Calculations on CsAsF6 [No. 148] (on the lattice of RbAsF6) with r2SCAN+rVV10+SOC (remark: doubtful) yield a hole mass (harmonic mean over directions) of 8.742 m_e. Calculations on cubic pyrochlore Ca2Ta2O7 (-0.75% biaxial strain in the (111) plane) with GGA-PBEsol yield a hole mass (harmonic mean over directions) of 1.548 m_e, an energy relative to the unstrained cell of 1.765 meV/atom and a mean in-plane stress, positive in tension of -2.641 GPa. Calculations on HfGeSi2O8 [No. 119] with GGA-PBE yield a hole mass (harmonic mean over directions) of 1.997 m_e. With GGA-PBE, we obtain for Ba3ZrTi2O9 [Pmm2] (at 3 GPa) (remark: doubtful) a hole mass (harmonic mean over directions) of 1.222 m_e. Calculations on W4S7Te [P3m1] with GFN1-xTB (tight binding) (remark: doubtful) yield a hole mass (harmonic mean over directions) of 0.955 m_e. Calculations on LaLuTaNbO8 [No. 3] (-2% biaxial strain in the (010) plane) with LAK yield a hole mass (harmonic mean over directions) of 2.050 m_e. With rev-vdW-DF2, we obtain for BaSrHf2O6 [P4/mmm] (remark: doubtful) a hole mass (harmonic mean over directions) of 1.240 m_e. Calculations on TaVO5 [No. 11] (+2.4% shear strain between [100] and [010]) with optB88-vdW (remark: doubtful: the cell may not be fully relaxed) yield a hole mass (harmonic mean over directions) of 2.648 m_e. Calculations on GaTaC2 [No. 186] with r²SCAN yield a hole mass (harmonic mean over directions) of 2.560 m_e. Calculations on SrPbTi2O6 [Fm-3m] (+0.75% uniaxial strain along [111]) with GGA-PBE (remark: doubtful) yield a hole mass (harmonic mean over directions) of 1.420 m_e. Calculations on Mo4SSeTe6 [No. 6] (-0.5% uniaxial strain along [010]) with PBE+D3(BJ) yield a hole mass (harmonic mean over directions) of 1.410 m_e, an energy relative to the unstrained cell of 0.287 meV/atom and a uniaxial stress, positive in tension of -0.726 GPa. With DFT-LDA, we obtain for Ga2Al3BN6 [Cm] a hole mass (harmonic mean over directions) of 0.698 m_e. With GGA-PBE, we obtain for BaPbSn2O6 [No. 121] (+1.5% biaxial strain in the (001) plane) (remark: doubtful) a hole mass (harmonic mean over directions) of 1.532 m_e. With rev-vdW-DF2, we obtain for Ge4SSeTe2 [Pm] a hole mass (harmonic mean over directions) of 0.217 m_e. With GGA-PBEsol, we obtain for InBN2 [No. 160] a hole mass (harmonic mean over directions) of 0.333 m_e. With r²SCAN, we obtain for Li2TaNbO6 [No. 146] a hole mass (harmonic mean over directions) of 2.473 m_e. Calculations on TlPbI3 [No. 221] with r²SCAN yield a hole mass (harmonic mean over directions) of 0.140 m_e. Calculations on Ba2HfZrO6 [No. 225] (+1% biaxial strain in the (001) plane, other dimensions held) with GGA-PBEsol (remark: doubtful) yield a hole mass (harmonic mean over directions) of 1.173 m_e. With GGA-PBEsol, we obtain for MgCdS2 [R-3m] (-0.75% biaxial strain in the (0001) plane) a hole mass (harmonic mean over directions) of 0.712 m_e. With r²SCAN, we obtain for 19H-SiC (+2.25% biaxial strain in the (11-20) plane, other dimensions held) a hole mass (harmonic mean over directions) of 0.679 m_e, an energy relative to the unstrained cell of 18.63 meV/atom and a mean in-plane stress, positive in tension of 12.40 GPa. In experiments on unstrained SiC (6H, P63mc), the hole mass is 1 m_e (single overall value). With r²SCAN, we obtain for GaAl2N3 [No. 156] (remark: doubtful) a hole mass (harmonic mean over directions) of 0.585 m_e. Calculations on cubic SnO2 [No. 205] with GGA-PBE (remark: doubtful) yield a hole mass (harmonic mean over directions) of 2.759 m_e. With GGA-PBEsol, we obtain for Rb6BiAs [No. 123] (at 3 GPa) (remark: doubtful) a hole mass (harmonic mean over directions) of 0.839 m_e. Calculations on In2Ga3AlN6 [No. 8] (+1.5% biaxial strain in the (001) plane) with GGA-PBEsol yield a hole mass (harmonic mean over directions) of 0.335 m_e, an energy relative to the unstrained cell of 4.870 meV/atom and a mean in-plane stress, positive in tension of 4.190 GPa.